Simulation summary

Formula & Symmetry & System & Method & Remark & Result \\
\hline
Mo$_{2}$Zr$_{2}$S$_{7}$Br & P3m1, no. 156 & middle one of the dopant pairs & PBE+D3(BJ) & doubtful & density of states within about 0.4 eV of the Fermi level 0.366 states/eV per atom \\
L12 FeNi$_{3}$ & Pm$\bar{3}$m, no. 221 & Co incorporated on the Ni sublattice, sublattice concentration 1/24 & DFT-PBE & - & density of states within about 0.4 eV of the Fermi level 0.862 states/eV per atom; spin polarisation near the Fermi level -58.73 %; net spin moment of the cell 38.87 μB; largest spin moment on one atom 2.889 μB \\
rock-salt lanthanum monoantimonide & - & neutral missing Sb atom, 32 atoms/cell & DFT-PBEsol & - & density of states within about 0.4 eV of the Fermi level 0.326 states/eV per atom \\
Pt$_{3}$Li$_{2}$SN$_{8}$ & R$\bar{3}$m, no. 166 & - & DFT-PBE & - & density of states within about 0.4 eV of the Fermi level 0.581 states/eV per atom \\
Cu & Fm-3m & - & PBE+D3(BJ) & - & density of states within about 0.4 eV of the Fermi level 0.280 states/eV per atom \\
HfSrSb$_{2}$ & R$\bar{3}$m, no. 166 & - & DFT-PBEsol & - & density of states within about 0.4 eV of the Fermi level 0.267 states/eV per atom \\
Zr$_{2}$Hf$_{2}$CN$_{3}$ & Imm2, no. 44 & neutral missing Hf atom (next to 2 C and 4 N), 32 atoms/cell & DFT-PBEsol & - & density of states within about 0.4 eV of the Fermi level 0.226 states/eV per atom \\
SrFe2As2 & I4/mmm & neutral As-on-Fe antisite, 25-atom cell & DFT-PBEsol & - & density of states within about 0.4 eV of the Fermi level 0.804 states/eV per atom; spin polarisation near the Fermi level -8.61 %; net spin moment of the cell 1.952 μB; largest spin moment on one atom 0.867 μB \\
ordered TaAs$_{0.5}$P$_{0.5}$ & P$\bar{6}$m2, no. 187 & neutral missing P atom, 36 atoms/cell & r²SCAN+SOC & - & density of states within about 0.4 eV of the Fermi level 0.231 states/eV per atom \\
W$_{3}$VGe$_{2}$Si$_{6}$ & C2/m, no. 12 & - & DFT-r2SCAN & - & density of states within about 0.4 eV of the Fermi level 0.244 states/eV per atom \\
AlNb$_{4}$C$_{3}$ MAX phase & - & - & vdW-DF-cx & - & density of states within about 0.4 eV of the Fermi level 0.291 states/eV per atom \\
Ti$_{6}$CN$_{5}$ & P2/m, no. 10 & vanadium incorporated on the Ti sublattice (site 1 of 4), doped with 16.7% vanadium & DFT (LDA) & - & density of states within about 0.4 eV of the Fermi level 0.433 states/eV per atom \\
Ti$_{3}$TaSi$_{3}$Ge & Pmm2, no. 25 & Nb incorporated on the Ti sublattice (site 1 of 3), sublattice concentration 1/12 & r²SCAN+SOC & - & density of states within about 0.4 eV of the Fermi level 0.514 states/eV per atom \\
InCo$_{2}$Zr$_{2}$ & P4/mbm, no. 127 & - & DFT-PBE & - & density of states within about 0.4 eV of the Fermi level 0.980 states/eV per atom \\
Fe$_{2}$Lu & Fd$\bar{3}$m, no. 227 & neutral missing Fe atom, 24 atoms/cell & DFT-PBEsol & - & density of states within about 0.4 eV of the Fermi level 1.050 states/eV per atom; spin polarisation near the Fermi level -12.53 %; net spin moment of the cell 20.52 μB; largest spin moment on one atom 1.696 μB \\
Ag$_{4}$SrSb$_{2}$ & R$\bar{3}$m, no. 166 & Bi incorporated on the Sb sublattice, sublattice concentration 1/8 & DFT (LDA) & - & density of states within about 0.4 eV of the Fermi level 0.159 states/eV per atom \\